Simulation summary

r²SCAN predicts that Ag3V4O12 (space group P1) has a bulk modulus of 71 GPa.
r²SCAN gives RuThH3 (space group Cmcm) an imaginary part of the interband dielectric function at 0.5 eV of 0.98, an imaginary part of the interband dielectric function at 0.75 eV of 5.6, an imaginary part of the interband dielectric function at 1 eV of 6.4, an imaginary part of the interband dielectric function at 1.25 eV of 6.8, an imaginary part of the interband dielectric function at 1.5 eV of 7.7 and an imaginary part of the interband dielectric function at 2 eV of 10.
r²SCAN gives C15 Ir2Th a reflectance dip wavelength of 660 nm and a reflectance R(λ_dip) of 56 %.
r²SCAN predicts that HfMgSb (space group P4/nmm) has a ΔHf of -0.5 eV per atom.
r²SCAN predicts that ZnRhZr (space group Cmcm) has a mean Bader basin volume V_Bader of Zr of 14.2 Å^3, a mean Bader basin volume V_Bader of Rh of 21.9 Å^3 and a mean Bader basin volume V_Bader of Zn of 14.3 Å^3.
GW (G₀W₀@r²SCAN) predicts that ZrO2 (space group P42/nmc) has a theoretical band gap of 6.1 eV. As measured, ZrO2 (P42/nmc) has a band gap of 5.8 eV (tetragonal).
r²SCAN gives Zn3Zr3C (space group Fd-3m) a mean Bader effective charge QB of Zr of 1.47 e, a mean Bader effective charge QB of Zn of -0.70 e and a mean Bader effective charge QB of C of -2.29 e.
r²SCAN+rVV10 gives C8H18N2S (space group P-1) an electron DOS mass mde of 5.9 m_0, an effective density of states in the conduction band at 300 K of 3.6e+20 cm⁻³, an energy separation to the next conduction band of 0.56 eV, a valence-band hole effective mass of 26 m_0, a hole density-of-states effective mass of 15 m_0 and a VB effective density of states at 300 K of 1.5e+21 cm⁻³.
r²SCAN predicts that SnCu2Zr2 (space group Cmmm) has a bare Drude plasma energy of 3.97 eV, a minimum unscreened plasma energy over polarizations of 3.31 eV, a lowest-energy plasmon of 15.39 eV, an absorptance averaged over the solar spectrum in the opaque limit of 44 %, a daylight transmission at 10 nm thickness of 23 % and a width of the hyperbolic frequency range of 0.00 eV.
r²SCAN predicts that Ta2Eu3N6 (space group I4/mmm) has an average volume per atom of 15 Å³/atom.
r²SCAN+rVV10 predicts that TaNa2Cl6 (space group P21/c) has a ΔHf of -1.8 eV per atom.
r²SCAN gives ZnPtLaGe2 (space group P4/nmm) an absolute value of the nuclear quadrupole coupling constant of zinc of 10.3 MHz and a frequency of the uppermost Zn NQR line of 3.10 MHz.